Computed values

diamond cubic Si (Fd-3m), Zn on Si's site next to interstitial O, charge 0, C2v symmetry, local vibrational mode: the only one
functional: PBEsol at r²SCAN's lattice
harmonic frequency calculated in the 64-atom host supercell with one k-point: 741 cm-1

hydroxylated α-cristobalite SiO₂(101) (single silanols, 4.9 OH/nm²), band of the umbrella of SiH3 bonded to O (mixed with the O-Si stretch of SiH3 bonded to O; the lower in wavenumber of 2 such; one mode per cell) at the reacting site after the step Hf-O-H* + SiH3(NiPr2) → Hf-O-SiH3* + HNiPr2 (earlier: HfCl4 binds at O-H and loses Cl as HCl, then H2O replaces the grafted group's Cl with OH, releasing HCl (three times)), 1.6 nm² cell
functional: GGA-PBEsol
remark: such values missed their lab check in r2SCAN+rVV10; the product may have lower forms
harmonic frequency: 925 cm-1